Simulation summary

- hexagonal ordered Ge<sub>0.75</sub>Si<sub>0.25</sub> (space group P6<sub>3</sub>mc), -2.4% (0001) biaxial strain: Tersoff (force field) energy relative to the unstrained structure 15.86 meV/atom, average in-plane stress (tensile positive) -4.987 GPa
- monoclinic zirconium titanium nitride (ZrTi<sub>2</sub>N<sub>3</sub>) (space group C2/m), +2.4% (010) biaxial strain: CHGNet 0.3.0 (machine-learned potential) average volume per atom 10.7 Å³/atom